Calculated properties

Crystal, System, Method, Remark, Change in standard Gibbs free energy at 25 °C [kJ mol⁻¹]
"the aqueous conversion of [Bi(C2H3N3)(OH)(H2O)6]²⁺ (dodecahedral, singlet, ligand bound by 1 ring N, protonated at ring N) to [Bi(C2H3N3)(OH)(H2O)4]²⁺ (pentagonal pyramidal, singlet, ligand bound by 1 ring N, protonated at ring N)", "balanced by liquid water; ligand, in any protonation state: 1,2,4-triazole", ωB97M-V/SMD//B3LYP-D4 with 12 explicit outer waters and a learned potential's vibrations, not checked against measurements; unsure by about 10 kJ/mol, 3.0